{"formula": "oxygen vacancy (V_O) close to the interface between amorphous SiO2 and amorphous InGaZnO4", "case": "site in the amorphous SiO2 film, 4.3 Å off interface 2, CN = 2 (Si)", "xc": "r2SCAN", "remark": "one site in one model; one charge is only metastable; includes a wider rearrangement of the stack; not converged with the cell's size; the same calculation in HSE06 missed its lab check", "(+2/+1) charge transition level above the VBM of amorphous InGaZnO4 [eV]": 3.66, "(+2/0) charge transition level above the VBM of amorphous InGaZnO4 [eV]": 2.10}
{"formula": "O-deficient site (V_O) with added H close to the a-Al2O3/a-InGaZnO4 interface", "case": "2.5 Å into the a-InGaZnO4 from interface 2", "xc": "HSE06", "remark": "one site in one model; one charge is only metastable; the glass itself may hold the carrier; the passivant doesn't stay bonded at the defect; includes a wider rearrangement of the stack; its depth differs with its charge; this method missed its lab check", "(+3/+1) charge transition level above the VBM of amorphous InGaZnO4 [eV]": 2.72}